monoclinic NbCo2BaN3 (space group Cc, No. 9) / DFT (r2SCAN) / formation energy -0.60 eV/atom
tetragonal SnCa2S4(112) (space group I-42d, No. 122) / r2SCAN+rVV10 / surface energy 0.64 J/m2
monoclinic CrP2N5 (space group C2/c, No. 15) / r2SCAN+rVV10 / density 2.85 g/cm³ / energy above competing phases 313 meV/atom / cohesive energy 4.59 eV/atom / states at Fermi level 0.08 per eV per atom
tetragonal Ta3O2 (space group P4/mmm, No. 123) / DFT (r2SCAN) / shear modulus 123 GPa / Young's modulus 315 GPa
tetragonal copper(II) tantalate (CuTa2O6) (space group I4_1/amd, No. 141) / the learned potential PET-MAD, at its own relaxed structure and not DFT's / volume in a learned potential, at its own relaxed structure 12.23 Å³ per atom / formation energy in a learned potential, at its own relaxed structures -2.429 eV per atom / energy above rivals in a learned potential, at its own relaxed structures 135 meV per atom
PtIrBr7 (space group C2/m) / r2SCAN+rVV10 / calculated least direct gap 1.13 eV
tetragonal Al2RuSi (space group I-4, No. 82) / DFT (r2SCAN) / density 4.95 g/cm³ / energy above competing phases 231 meV/atom / cohesive energy 4.88 eV/atom / states at Fermi level 0.34 per eV per atom
monoclinic AlGa2B3 (space group C2/m, No. 12) / DFT (r2SCAN) / net magnetic moment 0.00 μB/atom
LiSc2O3 (space group Cmmm) / DFT (r2SCAN) / calculated band gap 0.00 eV
tetragonal Ni2La5SrN6 (space group P4mm, No. 99), double counting: fixed, bands: pbesol, kelvin: 300 / PBEsol+DMFT at 300 K with a fixed double counting / magnetic ions' share of the states at the poorer edge of the gap by DMFT, taken as 0 if there is no gap or a wide band sets it 0.00 %
GeSi2N4 (space group P-3m1) / r2SCAN+rVV10 / density 4.41 g/cm³ / cohesive energy 5.56 eV/atom
TcAu2Tl5 (space group P-6) / DFT (r2SCAN) / density 11.76 g/cm³ / energy above competing phases 83 meV/atom / cohesive energy 2.90 eV/atom / states at Fermi level 0.54 per eV per atom